DFT results

| formula | system | method | E_vac − E_VBM [eV] |
|---|---|---|---|
| Hf4PtS8Se2 | two-dimensional crystal | GGA-PBE | 5.91 |